We ran r2SCAN on V_O filled by one H in low-density amorphous InGaZnO4 (mass density 4.75 g/cm³) (charge state -1, H bonded to Zn (1.53 Å), closest O 3.10 Å away from H) (remark: a learned potential made the glass; this method's wavenumbers just missed their lab check) and found that its highest harmonic wavenumber of H is 1847 cm-1 and its Bader charge of H is -0.38 e.